Calculated properties

RPBE predicts that a regular Si–N bond near the nitrided SiO₂/Si(001) interface (1.5 Å into the amorphous SiO2 from interface 1, total charge 0, reaction: Si-N + HCl → Si-Cl + H-N) (remark: one path at one site in one model; may include a change elsewhere in the stack; not checked against measurements) has a forward reaction barrier of 2.76 eV, a reverse reaction barrier of 2.08 eV and an E_FS − E_IS of 0.68 eV. r2SCAN+rVV10//rev-vdW-DF2 gives the reaction AlH3(N(CH3)3)* → AlH3* + N(CH3)3* on Al-terminated RuAl(100) precovered with 7.4 CO per nm² (surface cell area 1.07 nm²) (remark: the same calculation in rev-vdW-DF2 missed its lab check on clean surfaces' barriers; only an estimate, as no saddle converged) an activation energy (E_a) relative to the adsorbed reactant state of 1.42 eV, an apparent activation barrier, referenced to the gas-phase reactant of -1.30 eV and a transition-state destabilization relative to the clean surface, both energies referenced to the gas (positive = less stable) of 0.14 eV. hybrid DFT (HSE06) gives a N interstitial (Nᵢ) in HZO (Pc, #7) (total spin moment of 1 μB in the 0 charge state and 0 μB in the -1 charge state) (remark: one vibration describes it poorly; the host also self-traps holes; such barriers missed their lab check, and real ones can be far lower) a classical barrier to hole trapping by the defect in charge state -1, from configuration-coordinate curves of 0.26 eV and a Marcus barrier for hole capture in charge state -1 of 0.13 eV. PBEsol on HSE06 geometries gives a defect pair of a Si dopant on a Hf site and a Ta dopant on a Hf site (SiHf–TaHf) in polar orthorhombic hafnia (Pca2₁, #29) (charge -2, spin 1/2, about C1 symmetry, nucleus: Hf with 7 O at 2.05 to 2.30 Å, 3.47 Å from the atom with the most spin) (remark: the electron may be partly the host's own) a spin density integrated over the atom's Voronoi cell of 0.004 electrons. G0W0@ωB97X-D3(BJ)//ωB97X-D3(BJ) predicts that gaseous Ru(OAc) (name: (acetato)ruthenium) (remark: not checked against measurements) has an E_B of occupied level 7 (numbered from the HOMO, degenerate levels grouped) of 11.2 eV, an E_B of occupied level 8 (numbered from the HOMO, degenerate levels grouped) of 11.3 eV, an E_B of occupied level 9 (numbered from the HOMO, degenerate levels grouped) of 13.3 eV, an E_B of occupied level 10 (numbered from the HOMO, degenerate levels grouped) of 13.9 eV, an E_B of occupied level 11 (numbered from the HOMO, degenerate levels grouped) of 15.3 eV and an E_B of occupied level 12 (numbered from the HOMO, degenerate levels grouped) of 15.4 eV. DD-PBE0 on HSE06 geometries predicts that a defect pair of a Ca dopant on a Zr site and a Ta dopant on a Zr site (CaZr–TaZr) in monoclinic zirconium dioxide (charge -2, spin 1/2, about C1 symmetry, nucleus: Zr with 7 O at 2.06 to 2.27 Å, 3.43 Å from the atom with the most spin) (remark: hardly checked against measurements for such a metal; the isotropic part is numerically unsure by about 3 MHz; the isotropic part lacks core polarization) has an isotropic hyperfine parameter a for zirconium-91 of -11.1 MHz. PBEsol at r2SCAN's lattice predicts that a defect pair of a Sn dopant on a Ge site and a F interstitial (Sn_{Ge}–Fᵢ) in zinc-blende SiGe (F4̄3m, #216) (ordered-alloy host, q=+1, quasi-Cs symmetry, formally C1) (remark: the defect has a further local mode, which wasn't calculated) has a d(F–Si) at the defect (64-atom host supercell, 1 k-point) of 1.696 Å. r2SCAN+rVV10 predicts that a 5-atom Nb cluster on Mo(110) (lowest form found, unreacted with the surface) (remark: this method missed its lab check) has an energy gain per atom on clustering of isolated adatoms (positive if clustering is favorable) of 0.52 eV, an E_detach (one atom to an isolated adatom) of 0.43 eV, a formation energy per metal atom (reference: bulk metal) of 0.24 eV, a binding energy per atom relative to free atoms (positive = bound) of 6.52 eV and an energy required to break up into separate 3- and 2-atom clusters on the surface of 0.81 eV. r2SCAN+rVV10 gives one N2 molecule in Si₄₄O₆₆ model of amorphous SiOₓ with x = 1.5 (at one cell's bottleneck, in a ring of 10 Si and 9 O atoms, centred 2.48 Å from the nearest atom of the undisturbed glass, closest contact N to O 2.71 Å, at the transition state) (remark: the glass is a bond-switching model) a rigid-host harmonic ω_max of the guest of 2500 cm-1, a 2nd largest harmonic wavenumber of the guest species with the host immobilized of 190 cm-1, a 3rd highest guest harmonic frequency in the frozen-host approximation of 170 cm-1, a 4th highest harmonic normal-mode frequency of the gas species with the glass network fixed of 150 cm-1 and a 5th highest harmonic normal-mode frequency of the gas species with the glass network fixed of 130 cm-1. hybrid DFT (HSE06) predicts that interstitial O near the interface of amorphous SiO2 on amorphous InGaZnO4 (model 2) (4.0 Å into the amorphous InGaZnO4 from interface 2, bonded to 2 In + 1 Zn at charge +2, bonded to 2 In + 1 Zn at charge -2) (remark: one site in one model; the defect moves or rebonds away from this site) has a total spin magnetization in charge state 0 of 0.00 Bohr magnetons, a d_min of the O atom (bond to Zn, q = 0) of 1.970 Å and an IAO-based partial atomic charge on O at total charge 0 of -0.97 e. PBEsol on HSE06 geometries gives a defect pair of a substitutional Pt atom and a Li interstitial (Pt_{Si}–Liᵢ) in c-silicon (charge 0, spin 1/2, about C1 symmetry, nucleus: Si with 1 Pt at 2.35 Å, 3 Si at 2.35 to 2.39 Å and 1 Li at 2.66 Å, 2.35 Å from the atom with the most spin) (remark: the ground state is unsure; the isotropic part lacks core polarization) a ²⁹Si Fermi contact term of -35.0 MHz and a ²⁹Si dipolar hyperfine coupling T (A∥ = a_iso + 2T) of -10.9 MHz. rev-vdW-DF2 predicts that the bond scission of adsorbed CH₃C(O)O that gives CH₂C(O)O* and H* on rhodium (100) has a C-H bond length in the transition state (breaking bond) of 1.44 Å, a modulus of the imaginary harmonic frequency of the transition structure on a rigid slab of 792 cm-1, a net Bader charge on the adsorbate in the activated complex of -0.70 e and a ΔE_ZPE‡ for the forward reaction of -0.16 eV. DD-RSH-CAM gives a Sc dopant on a C site (ScC) in silicon carbodiimide nitride (Aea2, #41) (remark: this charge state isn't settled) a closest scandium–nitrogen distance, charge state -1 of 1.83 Å, an off-center distance of the Sc dopant, charge state -1 of 1.56 Å, a closest scandium–nitrogen distance, charge state -2 of 1.87 Å, an off-center distance of the Sc dopant, charge state -2 of 1.51 Å, a closest scandium–nitrogen distance, charge state -3 of 1.91 Å and an off-center distance of the Sc dopant, charge state -3 of 1.56 Å. HSE06 on r2SCAN geometries gives a Zn atom (bonded to 4 O at 1.90 to 2.08 Å) in non-crystalline Ga-Zn oxide of metal composition Ga:Zn = 1:2 (undefected host, quenched structure no. 3) (remark: such values missed their lab check; a learned potential made the glass) a ⁶⁷Zn C_Q of -22.9 MHz. PBEsol ΔSCF on r2SCAN geometries predicts that a defect pair of a Si antisite on the C site and a Si antisite on the C site (SiC–SiC) in 4H-silicon carbide (4H polytype, charge +2, on the C site with 4 Si at 1.88 to 1.90 Å, atom: Si with 5 Si at 2.18 to 2.55 Å, part of the defect) (remark: such values missed their lab check; the frozen core may make Si's shifts 10 to 20% too large) has a ΔE_B(Si 2p) relative to the perfect-crystal Si site average of -0.84 eV. r2SCAN+rVV10 on rev-vdW-DF2 geometries predicts that an ordered monolayer of the phosphonic acid C8H19O3P (R-PO(OH)2 → RPO3H* + ½ H2, R = octyl) on bare Al(111) substrate (remark: this kind of calculation missed its lab check) has a surface density that minimises the energy per adsorbed molecule (3.63, 4.15 and 4.84 compared) of 3.63 molecules/nm². DFT (PBEsol) predicts that a single iron atom on the (110) face of copper (remark: the same calculation in r2SCAN+rVV10 missed its lab check on barriers; the adatom is metastable, as it's lower once it enters or rearranges the surface) has an adatom migration barrier for hopping in the most favourable direction of 0.339 eV, a second-lowest directional hopping barrier for surface diffusion of 1.663 eV and an adatom–surface atom exchange barrier, E_ex of 0.353 eV. DFT (PBEsol) gives Cr at the Ir(111)/α-quartz SiO₂(0001) coincidence interface with O-terminated SiO₂ (interfacial solute density of one atom per 0.83 nm², 13:4 surface cells in coincidence at 13.9°, SiO₂ side strained by -0.4% and -0.4%) (remark: not checked against measurements; an idealized interface, with no sites tried inside the SiO2; the partner has distorted) an energy change on moving the solute from a substitutional site in bulk Ir to the most stable segregation site of -0.82 eV. TASK gives interstitial H near the SiO₂/GaN(11̄00) interface (0.9 Å deep in the amorphous SiO₂ measured from interface #2, number of bonds: 1 to O for charge +1 e, 1 to Si for charge -1 e) (remark: one site in one model; its depth differs with its charge; the same calculation in HSE06 missed its lab check) a thermodynamic charge transition level ε(+1/-1) referenced to the GaN valence band maximum of 2.30 eV. LAK on r2SCAN geometries gives an O atom (bonded to 2 In and 1 Ga; to 3 In and 1 Ga without the defect; 3.45 Å from the defect) at an O vacancy with one H 2.3 Å away (charge -1; as H on metal; the missing O was bonded to 1 In and 2 Ga; the metals nearest to the vacant site are Ga at 1.7 Å, In at 1.7 Å, Ga at 2.2 Å, Zn at 3.2 Å and In at 3.2 Å) in amorphous oxide with a metal composition of In:Ga:Zn = 2:1:1 (remark: such values missed their lab check; a learned potential made the glass; it may ionize in a larger cell; metals trap two of the electrons, and in HSE06 such forms are almost never as stable as charge +1; the sign means little, as η is near 1) a NQCC C_Q for ¹⁷O of 4.12 MHz. PBEsol on r2SCAN geometries gives Ga diffusing by the vacancy mechanism in titanium carbide (Fm3̄m, #225) (substitutional on the C site, paired with a C vacancy, chemical potentials limited by the elemental phases or spontaneous vacancy formation, competing compounds neglected) (remark: the same calculation in r2SCAN missed its lab check; diffusion in real samples may be far faster) a diffusion activation energy at the equilibrium vacancy concentration under Ti-rich conditions of 2.59 eV and a diffusion activation energy at the equilibrium vacancy concentration under C-rich conditions of 3.26 eV. r2SCAN+rVV10 gives a gain peak (mostly the symmetric C-H stretch of CH3 bonded to C) in the infrared difference spectrum (after less before, reacting groups only, field normal to the surface, 20 cm-1 line width) of the step O-H* + Si(nPr)Cl3 → O-Si(nPr)Cl2* + HCl on OH-terminated α-Al₂O₃(0001) with 15.3 bridging OH nm⁻² (cell area 1.4 nm²) (remark: not checked against measurements; the product may have lower forms) a ΔI_IR gained per cell (equal-height single line) of 1.7 km/mol. DFT (r2SCAN) gives Bi on In's site in zinc-blende InP (F-43m) (in its lowest form at each charge) a relaxation volume in charge state +1 with the Fermi level at the valence band maximum of 13.6 Å^3, a relaxation volume in charge state +1 with the Fermi level at the conduction band minimum of 27.2 Å^3, a sensitivity of the defect formation energy to biaxial tensile strain in the (001) plane, charge state +1, electron chemical potential at the VBM of -52 meV/% and a strain sensitivity of the charged-state formation energy at the VBM, q = +1, uniaxial tensile stress along [110], signed per unit tensile strain of -26 meV/%. r2SCAN-D4//ωB97X-D3(BJ) predicts that the gas-phase protolysis NbH3Cp2 + HI → NbH2Cp2I + H2 (remark: the same calculation in ωB97M-V missed its lab check on transition metals' reaction enthalpies) has an enthalpy change from reactants to products at 298 K of -93.4 kJ mol⁻¹.